With r2SCAN molecular dynamics, we obtain for a PKA on the F sublattice of AlF₃ (α-AlF₃, 2-fold coordinated by Al, 176-atom supercell at 0 K, recoil along [-0.74 -0.26 1 0.58], 97° from the nearest bond direction, impact parameter 0.1 Å to the F atom 2.9 Å ahead) a peak kinetic energy of any non-PKA atom (11.9 eV recoil) of 5.2 eV, a peak kinetic energy of any non-PKA atom (14.3 eV recoil) of 7.1 eV, a peak kinetic energy of any non-PKA atom (17.2 eV recoil) of 9.4 eV, a peak kinetic energy of any non-PKA atom (20.6 eV recoil) of 12.2 eV, a peak kinetic energy of any non-PKA atom (22.6 eV recoil) of 13.9 eV and a peak kinetic energy of any non-PKA atom (24.8 eV recoil) of 15.7 eV.

With r2SCAN molecular dynamics, we obtain for a recoiling N atom in BN (hexagonal BN structure, bonded to 3 B, 192-atom cell at 0 K, at r2SCAN+rVV10's lattice, kicked along [0.76 -1 0.24 -0.22], 24° from pointing at a bonded neighbour, on a line that passes 0.6 Å from the B atom 1.3 Å ahead) a peak kinetic energy of any non-PKA atom (11.9 eV recoil) of 3.7 eV, a peak kinetic energy of any non-PKA atom (17.2 eV recoil) of 5.6 eV, a peak kinetic energy of any non-PKA atom (20.6 eV recoil) of 6.9 eV, a peak kinetic energy of any non-PKA atom (24.8 eV recoil) of 8.3 eV, a peak kinetic energy of any non-PKA atom (29.7 eV recoil) of 10.1 eV and a peak kinetic energy of any non-PKA atom (32.6 eV recoil) of 11.0 eV.